DFT results

| Crystal | Space group | System | Method | Remark | Result |
|---|---|---|---|---|---|
| a-InGaZnO (In:Ga:Zn = 10:1:1) | - | O atom (bonded to 4 In; 2.52 Å from the defect) at interstitial H (charge -1; as H on metal; nearest metals In at 1.8 Å, Ga at 2.3 Å, In at 2.9 Å, In at 2.9 Å and In at 3.7 Å) | r2SCAN | not checked against measurements; a learned potential made the glass; usually not the lowest form at this charge; without the cell's charged background, about 0.2 eV higher per unit of positive charge; with the core hole its sign may differ | initial-state O 1s core-level binding energy shift relative to the O average in the defect-free film -0.20 eV; initial-state O 1s core-level binding energy shift relative to the same atom in the defect-free structure -0.52 eV |
| monoclinic P21/c ZrO₂ with 12.5% cation-site Pr doping and 3.12% of O sites vacant for charge compensation | - | unstressed, disorder represented by a single Zr₂₈Pr₄O₆₂ quasirandom cell | HSE06 | not checked against measurements | pseudocubic lattice parameter, shortest axis 5.215 Å; intermediate axis length of the pseudocubic unit cell 5.250 Å; longest pseudocubic lattice constant 5.368 Å |
| Ga₂O₃ (amorphous) | - | Ga atom (bonded to 5 O; to 4 O without the defect; 3.78 Å from the defect) at an O vacancy holding two H (charge 0; as two H on metals; the missing O was bonded to 3 Ga; nearest metals Ga at 1.6 Å, Ga at 2.0 Å, Ga at 2.1 Å, Ga at 3.0 Å and Ga at 3.6 Å) | r2SCAN | not checked against measurements; a learned potential made the glass; with the core hole its sign may differ | initial-state Ga 1s core-level binding energy shift relative to the Ga average in the defect-free film 0.15 eV; initial-state Ga 1s core-level binding energy shift relative to the same atom in the defect-free structure 0.24 eV |
| reaction chd* → cyclo[CH2CHCHCHCHCH]* + H* on Ru(0001) precovered with 1.9 (MeCp) per nm² | - | 1.59 nm² cell, chd: 1,3-cyclohexadiene | harmonic transition-state theory on RPBE//rev-vdW-DF2 | any barrier to entering the layer is left out; may be too fast, as any rise to the separated fragments isn't counted | log10 of the unblocked reaction probability per gas-surface encounter at 300 °C (no blocking by the layer) -6.3 |
| adsorbed WCl₅ on an isolated S-deficient MoS₂ monolayer, one out of every 16 upper-face S atoms being absent | - | molecular adsorbate, areal density 0.72 nm⁻² | HSE06-D3//r2SCAN+rVV10 | not checked against measurements; at best metastable, as a reacted form is lower in r2SCAN+rVV10 | adsorption energy, defined as E(adsorbate/surface) − E(surface) − E(free adsorbate) -1.05 eV |
| oxidation of the Ge–Si bond in the SiGe cluster model Ge(SiH₃)F₂-SiH₃ by HO₂⁻ in water | - | 3 extra explicit H2O, [etchant] = 1 M, multistep oxidation pathway | LC-ωPBE-D3(BJ)/SMD//B3LYP-D4 | this method missed its lab check | Gibbs free energy of association of the separated reactants into the reactant complex at 25 °C 10.9 kJ mol⁻¹; Gibbs energy change from the separated reactants to the first intermediate (adduct) at 25 °C 8.7 kJ mol⁻¹; Gibbs energy of the second transition state relative to the separated reactants (Si-O forms and Ge-O breaks, 25 °C) 15.3 kJ/mol; ΔG_rel of the 2nd intermediate vs. free reactants (uncleaved bond), 25 °C 21.5 kJ mol⁻¹; Gibbs free energy of INT3 relative to separated reactants (bond broken, nothing in its place, 25 °C) -20.5 kJ mol⁻¹; Gibbs energy of the fourth transition state relative to the separated reactants (Ge-O forms and O-O breaks, 25 °C) 38.6 kJ/mol |
| cubic As1 Ga1 | #216 | interstitial H at the core of the pure-edge Lomer dislocation with As core atoms, Burgers vector 1/2⟨110⟩, line along ⟨110⟩, glide plane (001), core structure: 5/7 ring, one defect per 16.0 Å of line | HSE06 on r2SCAN geometries | not checked against measurements; the crystal between the cell's cores is strongly sheared | equilibrium charge state q at the dislocation core for EF = E_VBM + 47% of Eg -1 e; ground-state charge of the defect in bulk material away from the dislocation, Fermi level 47% of the gap above the valence band edge 1 e; +1/-1 charge-state transition energy in the bulk crystal, away from the dislocation, referenced to the bulk valence band edge 0.92 eV |
| α-Al₂O₃ | #167 | pair made of substitutional carbon on the aluminum site and substitutional silicon on the aluminum site (CAl–SiAl), charge -1, spin 1/2, about C1 symmetry, nucleus: O with 1 C at 1.43 Å and 3 Al at 1.92 to 2.07 Å, 1.43 Å from the atom with the most spin | PBEsol on HSE06 geometries | - | a_iso(¹⁷O) -13.4 MHz; ¹⁷O anisotropic hfi parameter (A∥ − a)/2 -10.8 MHz; CQ(¹⁷O) -7.44 MHz; net unpaired spin inside the atomic Voronoi polyhedron 0.059 electrons |
| cubic C1 Si1 | #216 | Al_Si at the C core of the 90° Shockley partial dislocation, Burgers vector 1/6⟨112⟩, line along ⟨110⟩, glide plane (111), core structure: glide set, with the double-period reconstruction, one defect per 12.3 Å of line | dielectric-dependent r2SCAN hybrid on r2SCAN geometries | the same calculation in r2SCAN missed its lab check in Si | binding energy to the dislocation in charge state -1 (positive = attractive) 0.53 eV |
| pristine (0001) facet of β-phase Si₃N₄ | - | surface Si atom (bonded to 3 N, and to C of the adsorbate; 0.1 Å below the adsorbate-free surface's top heavy atom) beside reacted C2H6 (split into C2H5 (on Si) and H (on N)), θ = 0.67 nm⁻² | r2SCAN+rVV10 | the surface is metastable, as it has a lower form; other products may be lower | min. Si-N bond distance 1.63 Å; longest Si–N bond length 1.89 Å; Si–C bond length to the adsorbate 1.87 Å |
| rutile TiO₂ | #136 | oxygen vacancy (VO), charge 0, spin 1, about C1 symmetry, nucleus: Ti with 6 O at 1.98 to 2.05 Å, 7.52 Å from the atom with the most spin | r2SCAN on HSE06 geometries | hardly checked against measurements for such a metal; much of the isotropic part may be the PAW potential's error; the orbital term is left out, and may be large; in a test radical the isotropic part was over 25% off the all-electron value | isotropic hyperfine parameter a for ⁴⁷Ti 4.95 MHz |
| cubic diamond (C) | - | aluminum–vacancy pair (AlC–VC), charge -2, spin 1/2, about C2h symmetry, nucleus: C with 4 C at 1.53 to 1.55 Å, 2.45 Å from the atom with the most spin, mean of 4 alike | HSE06 | - | A(¹³C) principal value (smallest in magnitude) 5.46 MHz; ¹³C hyperfine principal value A2 (intermediate in magnitude) 5.52 MHz; largest-magnitude principal value of the ¹³C hyperfine tensor 10.8 MHz; part of the ¹³C hyperfine constant a_iso due to core-electron spin polarization -1.63 MHz |
| A-type La₂O₃ | - | pair made of substitutional germanium on the lanthanum site and substitutional zirconium on the lanthanum site (GeLa–ZrLa), global-minimum configuration found for each charge state | r2SCAN | not checked against measurements | V_rel (q = +2, EF = VBM) -5.4 Å^3; defect relaxation volume in charge state +2 at EF = E_CBM -4.8 Å^3; gradient of formation energy against tensile biaxial strain, (001) plane, charge +2, p-type limit (EF at VBM) 421 meV/%; dE_f/dε for uniaxial stress ∥ [100] (ε > 0 in tension, q = +2, EF = E_VBM, min. over orientations) 79 meV/%; formation energy change per unit tensile strain under [100] uniaxial stress, highest value over orientations, q = +2, EF at the valence band maximum 81 meV/% |
| a-SiO₂ (4.1 OH/nm²) | - | band of the O-H stretch of hydrogen-bonded OH bonded to Si (the 2nd highest in wavenumber of 3 such; one mode per cell) at the reacting site after the step O-H* + SiMe3(OMe) → O-SiMe2(OMe)* + CH4, slab model with a cell area of 1.5 nm² | rev-vdW-DF2 | such values missed their lab check in r2SCAN+rVV10; one small patch, and a learned potential made the glass; the product may have lower forms | harm. freq. 3216 1/cm |
| Al1 N1 | - | pair made of substitutional lithium on the aluminum site and a nitrogen vacancy (LiAl–VN), charge -2, spin 1/2, about Cs symmetry, nucleus: N with 3 Al at 1.83 Å and 1 Li at 2.02 Å, 4.87 Å from the atom with the most spin | HSE06 | - | ¹⁴N isotropic hyperfine coupling constant 3.46 MHz; ¹⁴N anisotropic hyperfine constant b (A∥ = a + 2b) 0.30 MHz; ¹⁴N nuclear quadrupole coupling constant -0.49 MHz; quadrupolar asymmetry parameter ηQ 0.33; net unpaired spin inside the atomic Voronoi polyhedron 0.006 electrons; l = 0 projected spin population in the atom's PAW sphere 0.001 electrons |
| dmap(ads) + HCOOH(ads) → Hdmap(ads) + HCOO(ads) on Cu(111) | - | Hdmap: 1-dimethylamino-2-propanol, dmap: 1-dimethylamino-2-propoxide | r2SCAN+rVV10//rev-vdW-DF2 | the same calculation in rev-vdW-DF2 missed its lab check; no saddle, as the path falls straight to the products | maximum energy along the proposed reaction path, relative to the separately adsorbed reactants 0.10 eV |
| the gas-phase addition WOF4 + BCl3 → W(BCl2O)ClF4 | - | - | ωB97X-D3(BJ) | - | S(products) − S(reactants) at 298 K and 1 bar -147.8 J/(mol K); ΔZPVE from reactants to products 4.8 kJ mol⁻¹ |
| hydroxylated cubic bixbyite In₂O₃(111) with 3.4 bridging OH groups per nm² | - | reaction OH* + NH3 → NH2* + H2O (surface group's replacement), 1.78 nm² simulation cell | ωB97M-V//r2SCAN+rVV10 | not checked against measurements | adsorption energy of the reactant before it reacts (negative values mean binding) -1.07 eV; energy of reaction between isolated reactants and isolated products 0.29 eV; energy of reaction from isolated reactants to adsorbed products, before any product desorbs -0.45 eV; energy of desorption of the gaseous product 0.74 eV |
| clean (110)-oriented GaP surface | - | neutral Be atom on Ga's site, 1.25 nm² simulation cell | r2SCAN+rVV10 | - | average bond length between Be in the outermost atomic layer and its host neighbors 2.13 Å; avg. Be-host bond length (Be in atomic layer 2) 2.21 Å; mean distance from Be in the third atomic layer to its bonded host neighbours 2.21 Å; ⟨d(Be–host)⟩, layer 4 2.21 Å; average Be–host bond length for Be in the sixth atomic layer 2.21 Å |
| ordered Hf₀.₅Zr₀.₅O₂ | #7 | pair made of substitutional nitrogen on the oxygen site and substitutional tungsten on the hafnium site (NO–WHf), polar orthorhombic phase, Hf and Zr in alternate (001) planes, charge -1, spin 1, on the O site with 2 Hf and 2 Zr at a mean 2.19 Å, about C1 symmetry, nucleus: O with 1 W at 2.06 Å, 1 Hf at 2.13 Å and 1 Zr at 2.14 Å, 2.06 Å from the atom with the most spin | DD-PBE0 on HSE06 geometries | - | a_iso(¹⁷O) 2.54 MHz; ¹⁷O anisotropic hfi parameter (A∥ − a)/2 1.99 MHz; CQ(¹⁷O) 2.74 MHz; net unpaired spin inside the atomic Voronoi polyhedron 0.069 electrons |
| cubic Y₂O₃ | #206 | substitutional chlorine on the oxygen site (ClO), spin magnetic moments of 0 and 1 μB in charge states +1 and 0, respectively | r2SCAN | - | mass-weighted lattice relaxation ΔQ between the +1 and 0 charge states 2.75 amu^½ Å; peak atomic displacement for the +1/0 charge-state pair 0.14 Å |
| m-HfO₂(-111) fluorinated to 18.3 F atoms/nm² | - | one impact of a neutral 25 eV Ar atom, incident along the normal, on a line that passes 1.88 Å from F 1.8 Å above the top and 1.18 Å from F 1.2 Å above the top, slab at 0 K | r2SCAN | not checked against measurements; a longer run might end differently; one trajectory, not a mean; too near zero to tell its sign | permanent energy change of the relaxed substrate and any sputtered or scattered species at rest, referenced to the unbombarded substrate and free projectile 0.04 eV |
| gaseous InC7H17O2 in the saturated vapor over solid In2(mmp)2(Me)4 | - | molecular solid crystallizing in P21/c, primitive cell containing 2 formula units | r2SCAN+rVV10//rev-vdW-DF2 | the same calculation in rev-vdW-DF2 missed its lab check on differences between like compounds; melting and decomposition are ignored | vapor mole fraction yi at P_sat = 1 Torr 2.6e-05 |
| reaction Ni(CH2CHCH2)(Cp)* → Ni(cyclo[CCHCHCHCH])(CH2CHCH2)* + H* on Si-terminated NiSi2(111) precovered with 5.2 CH3 per nm² | - | periodic surface cell of 1.15 square nanometres | harmonic transition-state theory on optB88-vdW//rev-vdW-DF2 | the same calculation in rev-vdW-DF2 missed its lab check on clean surfaces' barriers; only an estimate, as no saddle converged; may be too fast, as any rise to the separated fragments isn't counted | decadic logarithm of the forward rate coefficient in s⁻¹ at 200 °C 5.5; decadic logarithm of the forward rate coefficient in s⁻¹ at 300 °C 6.9; decadic logarithm of the forward rate coefficient in s⁻¹ at 400 °C 7.9; log10 of the unblocked reaction probability per gas-surface encounter at 300 °C (no blocking by the layer) -4.9 |
| non-crystalline InGaZnO₄ formed by cooling at 270 kelvin per picosecond | - | Ga atom (bonded to 5 O; 3.06 Å from the defect) at an O vacancy with one H 2.7 Å away (charge -1; as H on metal; the missing O was bonded to 1 In, 1 Ga and 1 Zn; the metals nearest to the vacant site are In at 1.3 Å, Ga at 1.6 Å, Zn at 2.7 Å, In at 3.1 Å and Ga at 3.4 Å) | LAK on r2SCAN geometries | such values missed their lab check; a learned potential made the glass; metals trap two of the electrons, and in HSE06 such forms are almost never as stable as charge +1 | quadrupole interaction constant C_Q of the ⁷¹Ga nucleus -14.3 MHz |
| GaN(0001) with 75 % Cl coverage relative to top-layer Ga | - | etch step *GaCl2 + HCl(g) → *GaCl2-Cl + H (on 1 N), where Cl is shared with Ga and Ga (HCl splitting its H-Cl bond), in-plane supercell area: 1.05 nm2 | ωB97M-V//r2SCAN+rVV10 | not checked against measurements; the polar slab has an unscreened field | ΔE_ads before reaction (negative if bound) -0.19 eV; ΔE from the separated reactants to the product 0.93 eV |
| clean Mo(110) surface | - | Cl atom (in Cl3OW; bonded to W) of reacted WOCl4 (split into Cl3OW (on Mo) and Cl (on Mo)), θ = 0.89 nm⁻² | r2SCAN on r2SCAN+rVV10 geometries | other products may be lower | Cl Bader charge (ground state) -0.56 e; q_Bader(Cl) with the core hole (hole charge included) 0.01 e; adsorbate Bader electron gain in the core-hole state (overstates charge transfer) 0.84 |
| H-covered Ge(001)-2×1 | - | reaction SnH4(g) + H* → SnH3* + H2(g) (exchange with a surface group; the two bonds swap partners) at a surface Sn atom next to Ge, 2.56 nm² cell | RPBE//r2SCAN+rVV10 | not checked against measurements | adsorption energy of the reactant before it reacts (negative values mean binding) 0.19 eV; energy of reaction between isolated reactants and isolated products -0.63 eV; energy of reaction from isolated reactants to adsorbed products, before any product desorbs -0.59 eV; energy of desorption of the gaseous product -0.04 eV |
| tetragonal As1 Nb1 | #109 | substrate-free layer, 1.13 nm thick, parallel to the (112) plane, thickness: 10 atomic layers, non-equivalent faces, top termination: Nb, top-side adsorbate: O (ordered, 3.2 atoms/nm²), T = 300 K, J ∥ [11-1] | PBEsol on rescaled r2SCAN geometries | not checked against measurements; functionals differ widely on its moments | width-normalised ballistic conductance for a chemical potential shift of -0.2 eV 1.22 G₀/nm; width-normalised ballistic conductance for a chemical potential shift of -0.1 eV 2.25 G₀/nm; width-normalised ballistic conductance for a chemical potential shift of +0.1 eV 2.18 G₀/nm; width-normalised ballistic conductance for a chemical potential shift of +0.2 eV 2.77 G₀/nm |
| isolated Co adatom at the A-type step (square microfacet) of Au(111) | - | - | transition-state theory on RPBE with r2SCAN+rVV10's prefactor | the same calculation in r2SCAN+rVV10 missed its lab check on barriers | per-path rate constant for hopping along the foot of the step at 25 °C 1000 s⁻¹; per-path rate constant for hopping along the foot of the step at 100 °C 88000 s⁻¹; per-path rate constant for hopping along the foot of the step at 250 °C 1.4e+07 s⁻¹; per-path rate constant for hopping along the foot of the step at 400 °C 2.4e+08 s⁻¹ |
| germanium (100) surface in the 2×1 reconstruction with one hydrogen atom at each end of every dimer | - | etch step (*Ge)2(*GeH)Ge• + CH3F(g) → (*Ge)2(*GeH)GeF + CH3(g) (the dangling bond taking F from CH3F), lateral cell size: 1.28 nm² | rev-vdW-DF2//r2SCAN+rVV10 | not checked against measurements | ΔE_ads prior to reaction (< 0 when bound) -0.20 eV; E(separated products) − E(separated reactants) 0.21 eV; ΔE_rxn from isolated reactants to adsorbed products (before desorption) 0.04 eV; desorption energy E_des of the volatile product 0.17 eV |
| SiGe:V (F-43m, N_V = 3.7×10²⁰ cm⁻³, 1.56% of Si sites) | - | neutral dopants arranged periodically in an ordered alloy, fixed undoped r2SCAN cell, without spin-orbit interaction | LAK on r2SCAN geometries | not checked against measurements | majority-spin V d level centre in the valence band, measured from the valence-band maximum -0.48 eV; bottom of the majority-spin V d level in the valence band (above the valence band edge) -1.14 eV; upper edge of the V d states within the valence band in the majority-spin channel, referred to the VBM -0.25 eV; electron occupancy of the resonant majority-spin V d level in the valence band 100 %; share on V of the majority-spin V d level in the valence band 55 % |